Computed values

Crystal & Case & Theory & Zero-point vibrational energy (ZPVE) contribution to the reaction energy from isolated reactants to product [eV] \\
\hline
hydrogen-passivated Si(100)-2×1 surface with one hydrogen atom on each dimer atom & etch step (*O)(*Si)(*SiH)SiH + F2(g) → (*O)(*SiH)SiHF + *SiF (F2 breaking the Si-Si back bond; O inserted in one of its back bonds), cell area 1.18 nm² & r²SCAN+rVV10 & 0.08 \\